Simulation summary

crystal & space group & case & lab value & functional & remark & result \\
\hline
scheelite-type barium tungsten oxide & - & - & a = 5.6, c = 12.639 Å (H0_4 type, tetragonal, X-ray diffraction) & hybrid DFT (HSE06) & - & lattice parameter a 5.655 Å; c-axis lattice parameter 12.73 Å \\
Sc3Ir2CoSn3 & P-62m & - & - & DFT (r2SCAN) & - & lattice parameter a 7.573 Å; c-axis lattice parameter 3.264 Å \\
Cu2Sb-type manganese aluminum germanide & - & Si atom occupying an Al lattice site (Si_Al), 1 of 8 replaced & - & DFT (r2SCAN) & - & lattice parameter a 3.876 Å; c-axis lattice parameter 5.932 Å; ⟨d⟩ from the doped site to its 9 NNs 2.631 Å; lattice volume change on a per-atom basis 0.188 % \\
Zr3GeO8 & I-42m & Ga atom occupying a Zr lattice site (Ga_Zr) (4-fold site), 1 of 12 replaced & - & DFT-PBEsol & - & lattice parameter a 4.985 Å; c-axis lattice parameter 10.43 Å; ⟨d⟩ from the doped site to its 4 NNs 1.907 Å; lattice volume change on a per-atom basis -0.575 % \\
2H-CuAlO2 & P63/mmc & P substituting for O, 1 in 16 & - & DFT (r2SCAN) & - & lattice parameter a 2.875 Å; c-axis lattice parameter 11.62 Å; ⟨d⟩ from the doped site to its 4 NNs 2.221 Å; lattice volume change on a per-atom basis 5.005 % \\
Ba2Pt5Ga4 & Fmmm & - & - & DFT (r2SCAN) & - & lattice parameter a 5.764 Å; unit cell dimension b 10.27 Å; c-axis lattice parameter 15.34 Å \\
Cu3PSe4 & Pmn21 & Sc substituting for Cu (site 1 of 2), 1 in 12 & - & DFT (r2SCAN) & - & lattice parameter a 7.856 Å; unit cell dimension b 6.640 Å; c-axis lattice parameter 6.357 Å; ⟨d⟩ from the doped site to its 4 NNs 2.634 Å; lattice volume change on a per-atom basis 1.563 % \\
HfNbNiSi2 & C2/m & Co atom occupying a Ni lattice site (Co_Ni), 1 of 6 replaced & - & DFT (r2SCAN) & - & lattice parameter a 9.479 Å; unit cell dimension b 3.826 Å; c-axis lattice parameter 9.269 Å; ⟨d⟩ from the doped site to its 4 NNs 2.272 Å; lattice volume change on a per-atom basis -0.046 % \\
AgCu8 & R-3 & - & - & DFT (r2SCAN) & - & lattice parameter a 4.479 Å; c-axis lattice parameter 18.85 Å; mass per unit volume 9.374 g/cm^3; average nearest-neighbor distance ⟨dNN⟩ 2.532 Å; minimum nearest-neighbour distance 2.504 Å \\
L12 TaIr3 & Pm-3m & Mn atom occupying a Ta lattice site (Mn_Ta), 1 of 8 replaced & - & DFT (r2SCAN) & - & lattice parameter a 3.892 Å; ⟨d⟩ from the doped site to its 12 NNs 2.756 Å; lattice volume change on a per-atom basis -0.500 % \\
ZrSn2S2Se4 & Cm & - & - & r²SCAN+D3(BJ) & - & lattice parameter a 14.09 Å; unit cell dimension b 3.755 Å; c-axis lattice parameter 8.883 Å; mass per unit volume 5.175 g/cm^3; average nearest-neighbor distance ⟨dNN⟩ 2.629 Å; conventional-cell β 104.6 deg \\
ScAg4 & I4/m & Pb atom occupying an Ag lattice site (Pb_Ag), Pb doping level: 6.25% & - & DFT (r2SCAN) & - & lattice parameter a 6.650 Å; c-axis lattice parameter 4.136 Å; ⟨d⟩ from the doped site to its 12 NNs 3.021 Å; lattice volume change on a per-atom basis 3.104 % \\
LiRuBi2O6 & P2_1/c & - & - & hybrid DFT (HSE06) & not the ground state & lattice parameter a 5.386 Å; unit cell dimension b 5.947 Å; c-axis lattice parameter 9.362 Å \\
MgCd2Zn3Te6 & Pm & - & - & DFT (r2SCAN) & - & lattice parameter a 7.738 Å; unit cell dimension b 4.456 Å; c-axis lattice parameter 10.99 Å \\
Ta3Nb2V2N7 & P3m1 & Sn atom occupying a Nb lattice site (Sn_Nb) (site 1 of 2), Sn doping level: 12.5% & - & DFT (r2SCAN) & - & lattice parameter a 2.899 Å; c-axis lattice parameter 19.77 Å; ⟨d⟩ from the doped site to its 6 NNs 2.342 Å; lattice volume change on a per-atom basis 0.675 % \\
Pb2HfTiO6 & P-1 & - & - & hybrid DFT (HSE06) & - & lattice parameter a 3.879 Å; unit cell dimension b 9.224 Å; c-axis lattice parameter 9.381 Å \\
BaI2O6 & C2/c & - & - & hybrid DFT (HSE06) & - & lattice parameter a 12.45 Å; unit cell dimension b 8.369 Å; c-axis lattice parameter 8.344 Å \\
NbCu2Zn3 & P4/mmm & Li substituting for Zn (14-fold site), 1 in 12 & - & DFT (r2SCAN) & - & lattice parameter a 2.853 Å; c-axis lattice parameter 9.973 Å; ⟨d⟩ from the doped site to its 14 NNs 2.692 Å; lattice volume change on a per-atom basis -0.291 % \\
La2ScAlO6 & P21/c & Hg substituting for Al, 1 in 4 & - & DFT (r2SCAN) & - & lattice parameter a 5.594 Å; unit cell dimension b 5.635 Å; c-axis lattice parameter 9.761 Å; ⟨d⟩ from the doped site to its 6 NNs 2.183 Å; lattice volume change on a per-atom basis 4.774 % \\
TiRuRhZn & F-43m & - & - & DFT (r2SCAN) & - & lattice parameter a 6.051 Å; mass per unit volume 9.510 g/cm^3; average nearest-neighbor distance ⟨dNN⟩ 2.620 Å; minimum nearest-neighbour distance 2.620 Å \\
Mg2RhAl4Ge2 & C2/m & In substituting for Al, 1 in 16 & - & DFT-PBEsol & - & lattice parameter a 5.759 Å; unit cell dimension b 5.749 Å; c-axis lattice parameter 10.21 Å; ⟨d⟩ from the doped site to its 11 NNs 2.880 Å; lattice volume change on a per-atom basis 1.359 % \\
Sc2Pd9Te & P4/mmm & - & - & DFT (r2SCAN) & - & lattice parameter a 3.987 Å; c-axis lattice parameter 12.09 Å \\
molybdenum diphosphide & Cmc2_1 & Al atom occupying a Mo lattice site (Al_Mo), 1 of 12 replaced & - & DFT (r2SCAN) & - & lattice parameter a 3.183 Å; unit cell dimension b 11.22 Å; c-axis lattice parameter 5.000 Å; ⟨d⟩ from the doped site to its 7 NNs 2.559 Å; lattice volume change on a per-atom basis 0.846 % \\
RuCu4Al2 & I4mm & - & - & DFT (r2SCAN) & - & lattice parameter a 2.680 Å; c-axis lattice parameter 25.05 Å; mass per unit volume 7.550 g/cm^3; average nearest-neighbor distance ⟨dNN⟩ 2.544 Å; average distance between Cu and its 12 nearest neighbours 2.594 Å \\